Computed values

beta-gallium oxide (C2/m, #12), beryllium–aluminum defect pair (Be_Ga–Al_Ga), charge +1, spin 1, on the Ga site with 4 O at a mean 1.84 Å and the Ga site with 6 O at a mean 2.00 Å, about C1 symmetry, nucleus: Be with 4 O at 1.59 to 1.80 Å, part of the defect, 1.8 Å from the atom with the most spin | DD-PBE0 on HSE06 geometries | isotropic ⁹Be hyperfine coupling a: 3.05 MHz | axial ⁹Be hyperfine coupling b (A∥ = a + 2b): 0.64 MHz | quadrupole coupling eQVzz/h of ⁹Be: -0.98 MHz | net spin on the atom (in its Voronoi cell): -0.014 electrons
h-boron nitride, beryllium–beryllium defect pair (Be_B–Be_B), at the measured lattice, charge 0, spin 1, about C1 symmetry, nucleus: Be with 3 N at 1.60 to 1.65 Å, part of the defect, 1.6 Å from the atom with the most spin | r2SCAN on HSE06 geometries | isotropic ⁹Be hyperfine coupling a: 5.28 MHz | axial ⁹Be hyperfine coupling b (A∥ = a + 2b): -0.66 MHz | quadrupole coupling eQVzz/h of ⁹Be: 1.46 MHz | net spin on the atom (in its Voronoi cell): 0.005 electrons
wurtzite AlN (P63mc), Be on Al's site, charge 0, spin 1/2, about C3v symmetry, nucleus: Be with 3 N at 1.72 Å, part of the defect, 2.57 Å from the atom with the most spin | PBEsol on HSE06 geometries | isotropic ⁹Be hyperfine coupling a: -0.89 MHz | axial ⁹Be hyperfine coupling b (A∥ = a + 2b): -0.40 MHz | quadrupole coupling eQVzz/h of ⁹Be: 1.87 MHz | net spin on the atom (in its Voronoi cell): 0.007 electrons